Calculated properties

LDA predicts that a sheet of HfSnSe4 (space group C2/m) (2 layers) has an E_vac − EF of 6.1 eV.
GGA-PBEsol gives AlWRu(11-20) (space group P3m1, No. 156) (film 5.7 angstroms in thickness) an E_vac − EF of 4.4 eV.
LDA gives the (100) surface of CaFe2PAs (space group I4mm) (7.8 Å film) (remark: doubtful) an E_vac − EF of 4.4 eV.
GGA-PBEsol predicts that the (101) surface of RhPb2 (space group I4/mcm) (4.4 Å film) has an E_vac − EF of 4.2 eV.
LDA predicts that BaSrBi(100) (space group I4/mmm, No. 139) (film 7.6 angstroms in thickness) has an E_vac − EF of 1.6 eV.
GGA-PBEsol predicts that the (11-20) surface of TaNbC2 (space group P-6m2) (6.1 Å film) has an E_vac − EF of 3.8 eV.
GGA-PBEsol gives a neutral Nb vacancy in a sheet of NbWS4 (36-atom cell) an E_vac − EF of 5.9 eV.
GGA-PBEsol predicts that Ti5Te2Se2(110) (space group C2/m, No. 12) (film 10.0 angstroms in thickness) has an E_vac − EF of 3.6 eV.
GGA-PBE predicts that HfTiNbN3(010) (space group Imm2, No. 44) (film 4.4 angstroms in thickness) has an E_vac − EF of 2.8 eV.
LDA predicts that HfVSi(100) (space group P4/nmm, No. 129) (film 7.2 angstroms in thickness) has an E_vac − EF of 4.3 eV.
GGA-PBE predicts that the (100) surface of WPtPd (space group Imm2) (5.5 Å film) has an E_vac − EF of 4.9 eV.
r²SCAN predicts that ordered PtSn0.5Si0.5(100) (space group Pmn2_1, No. 31) (film 7.2 angstroms in thickness) has an E_vac − EF of 4.7 eV.